First-principles data

PET-OMat-S (machine-learned potential) run on Pd3Au2Al [No. 65], (001) plane strained biaxially by -2% finished: energy difference ΔE with respect to the unstrained lattice = 2.891 meV atom⁻¹, direction-averaged in-plane stress σip (positive for tension) = -1.573 GPa
MS-PBEl run on La2Ag3Al [Fmmm], +2.25% shear strain between [001] and [010] finished: density of states within about 0.4 eV of the Fermi energy = 0.771 states/eV per atom